{"formula": "(101) surface of α-cristobalite SiO2 with a single-silanol density of 4.9 nm⁻²", "case": "C atom (in C9H23HfN2O; bonded to H, O and 2 C) of the adsorbed product of the step O-Hf(NEtMe)3* + iPrOH → O-Hf(NEtMe)2(OiPr)* + HNEtMe (earlier: Hf(NEtMe)4 binds at O-H and loses NEtMe as HNEtMe), θ = 0.61 nm⁻²", "xc": "HSE06 ΔSCF on r2SCAN+rVV10 geometries", "remark": "its lab check passed, but had no case like this; the product may have lower forms", "core-level C 1s binding energy (from the vacuum level of the adsorbate-free surface, calibrated to one measured line) [eV]": 291.81}